DFT results

r2SCAN+rVV10 run on Bi2In4S9(001)/BaMg2P2(0001) interface finished: work of separation = 0.87 J/m², shortest distance across = 2.52 Å, interface dipole = 0.15 eV
r2SCAN+rVV10 with HSE06 band edges run on Mo(100)/single-layer GeSe contact (remark: the sheet didn't stay whole; this method failed a lab check: a barrier's change between two contacts, against spectra) finished: electron barrier = 1.102 eV, hole barrier = 0.768 eV
r2SCAN run on Sc5Si3 on AlN(10-10) finished: interface energy = 1.18 J/m²
r2SCAN+rVV10 run on YIr2(100)/Tb(10-10) interface finished: work of separation = 3.83 J/m², shortest distance across = 2.61 Å, contact potential = 1.35 eV
r2SCAN run on GaN(0001) covered by Y finished: interface energy = -3.15 J/m²
r2SCAN+rVV10 run on Mo2N(001)/In4Se3(010) interface finished: shortest distance across = 2.73 Å, interface dipole = -0.35 eV
r2SCAN run on crystalline Mo3NbN4 gate electrode on a-HfO2, with 7 O/nm² at the interface (remark: a learned potential made the glass; this method failed its lab check) finished: effective work function = 5.455 eV
r2SCAN+rVV10 run on P-3m1 Ge2Sb2Te5(0001) on P3121 Te(10-10) finished: work of separation = 0.25 J/m², shortest distance across = 3.46 Å, interface dipole = -0.06 eV
HSE06 run on Si_Ge substitutional impurity at the NiGe(001)∥Ge(001) interface, 1.03 x 10^14 cm^-2 (remark: the contact is strongly strained; an idealized interface; the same calculation in r2SCAN failed its lab check) finished: segregation energy (from the interior of Ge) = -0.38 eV, segregation energy (from the interior of NiGe) = -0.05 eV, partition energy (inside NiGe less inside Ge) = -0.34 eV
r2SCAN run on HfPt3 on GaAs(001) finished: interface energy = 1.19 J/m²
r2SCAN run on crystalline Ta3HfC4 gate electrode on a-ZrO2, with 4.5 O/nm² at the interface (remark: a learned potential made the glass; this method failed its lab check) finished: effective work function = 3.711 eV
r2SCAN run on a-Zr0.9P0.1O2.05 deposited on 4H-SiC (remark: a learned potential made the glass) finished: insulator density = 4.773 g/cm³, insulator's optical permittivity = 4.103
r2SCAN with HSE06 band edges run on CdZnTe2(001) covered by Hf5Sn3 (remark: this method failed its lab check) finished: electron barrier = 0.62 eV, hole barrier = 0.86 eV
r2SCAN with HSE06 band edges run on Sc3CoC4 on Si(110) (remark: this method failed its lab check) finished: electron barrier = 0.41 eV, hole barrier = 0.71 eV
r2SCAN+rVV10 with HSE06 band edges run on Co2Al9(101)/NdCuS2(001) Schottky contact (remark: this method failed a lab check: a barrier's change between two metals on one substrate; 4f levels left out) finished: electron barrier = 0.81 eV, hole barrier = 1.26 eV
r2SCAN with HSE06 band edges run on largely disordered IrSc on amorphous ZrO2 with 4.5 O/nm² between them (remark: a learned potential made the glass; doubtful) finished: hole barrier = 4.079 eV